Calculated properties

Sc4S (R-3m)
functional: r2SCAN+SOC
E_f: -0.80 eV per atom

LaIBr2 (Cmc21), +1% uniaxial strain along [100]
functional: PBEsol+D3(BJ)
calculated bandgap energy: 2.56 eV